First-principles data

1. Ru₂CoAl₃ (space group Cmmm): SevenNet-0 (machine-learned potential) bulk modulus B 171 GPa
2. HfTa₂C₃(001) surface (space group Immm), 14.4 Å thick: DFT-PBE work function φ 4.19 eV
3. Hf₃Ti₂N₅ (space group R3̄m), neutral hafnium vacancy (site 2 of 2), 40-atom cell, μ_i = μ_i(pure element): DFT-PBE (remark: doubtful) formation energy E_f 2.63 eV
4. Ti₂ZrCN₂(110) surface (space group I4/mmm), 6.6 Å thick: DFT-PBEsol surface formation energy 1.29 J m-2
5. TaN(101̄1) surface (space group P6̄2m), 9.7 Å thick: DFT-PBEsol work function φ 4.11 eV [experiment: TaN (phase not stated): work function 4.3 eV (film, approximate, gate metal)]
6. CdZn₄Te₅(112̄0) surface (space group R3m), 8.7 Å thick: DFT-PBEsol electron affinity χ 3.50 eV
7. Fe₂Ni₃, (001)-cut slab, ~13 Å slab cut parallel to {110} of the cubic parent structure, with Pt occupying the outermost Ni sites: DFT-r2SCAN magnetization M 1.60 Bohr magnetons per atom
8. Au₂Na (space group Fd3̄m), neutral sodium vacancy, supercell size: 24 atoms, chemical potential limit: Na-rich: r2SCAN+D3(BJ) (remark: doubtful: it includes the strain energy of another functional's geometry) formation energy E_f 1.76 eV